Calculated properties

We ran SCAN+rVV10 on the (110) surface of YZr2Ga (space group Cmcm) (4.2 Å film) (remark: doubtful) and found that its DOS near EF (about ±0.2 eV) is 1.361 states/eV per atom.
We ran r2SCAN+rVV10+SOC on Au3PdHf2 (space group P4mm, no. 99) and found that its DOS near EF (about ±0.2 eV) is 0.234 states/eV per atom.
When a (11-20)-oriented slab of ZnAgHf (thickness t ≈ 9 Å) is calculated with HISS, the DOS near EF (about ±0.2 eV) is 0.667 states/eV per atom.
We ran LDA on the (001) surface plane of SnIn4 (space group P4/nbm, no. 125) (slab thickness = 13.1 Å) and found that its DOS near EF (about ±0.2 eV) is 0.512 states/eV per atom.
We ran r2SCAN+SOC on the (101) surface of InGa2Te4 (space group I-42m) (16.3 Å film) and found that its DOS near EF (about ±0.2 eV) is 0.393 states/eV per atom.
When NiNbZrP (space group P21/m, no. 11) is calculated with TM, the DOS near EF (about ±0.2 eV) is 0.780 states/eV per atom.
When the (010) surface of YNbN2 (space group Pnma) (6.5 Å film) is calculated with PBEsol, the DOS near EF (about ±0.2 eV) is 0.504 states/eV per atom.
When the (11-20) surface plane of Al4GaAg2 (space group R-3m, no. 166) (slab thickness = 7.5 Å) is calculated with HSE06 (remark: doubtful), the DOS near EF (about ±0.2 eV) is 0.246 states/eV per atom.